Task: estimate the hybrid DFT (HSE06) result for Br3 Cl3 Cs2 K1 Mo1 [Fmm2] (remark: doubtful: the cell and its end members may not have kept one structure).
Answer: energy of mixing from Cs2KMoBr6 and Cs2KMoCl6 in the Fm-3m structure 2.762 meV/atom

Q: What does DFT (r2SCAN) give for Br4 Cl2 Cs2 K1 Mo1 [I4/mmm] (remark: doubtful: the cell and its end members may not have kept one structure)?
A: The energy of mixing from Cs2KMoBr6 and Cs2KMoCl6 in the Fm-3m structure is 2.495 meV/atom.